DFT results

Within transition-state theory on r2SCAN+rVV10, the reaction MoO2Cl2 → MoO2Cl* + Cl* at a full inhibitor layer of butanethiol (bound by BuSH + OH* → C4H9S* + H2O; 5.2 per nm²) on a-InGaZnO$_4$ with a surface OH coverage of 6.9 per nm² (10 Pa gas pressure, 1.16 nm² cell) (remark: not checked against measurements; an unconfirmed saddle; one patch of a glass that a learned potential made; the slab has a lower form; with estimated vibrations) is found to have a log10 of the prefactor of the reaction from the adsorbed state in s⁻¹ (400 °C) of 12.7 and a log10 of the rate constant of the reaction from the adsorbed state in s⁻¹ (400 °C) of 8.3.
The reaction Hf(NMe2)4 → C8H23HfN4* + H* (by C-H scission; Hf(NMe2)4 = tetrakis(dimethylamido)hafnium) at a full inhibitor layer of acetylacetone (enol) (bound by Hacac → C5H7O2* + ½ H2; 2.7 per nm²), less one molecule per cell, on bare Cu(111) surface (10 Pa gas pressure, 1.48 nm² cell) was studied in transition-state theory on r2SCAN+rVV10 (remark: not checked against measurements; the inhibitors move aside, over an unknown barrier; with estimated vibrations), where its log10 of the prefactor of the reaction from the adsorbed state in s⁻¹ (250 °C) equals 13.1 and its log10 of the rate constant of the reaction from the adsorbed state in s⁻¹ (250 °C) equals 1.8.